Calculated properties

N5Nb2Zr3 [R-3m] by r2SCAN+rVV10 (remark: doubtful: it includes the strain energy of another functional's geometry) → enthalpy of formation -1.68 eV atom⁻¹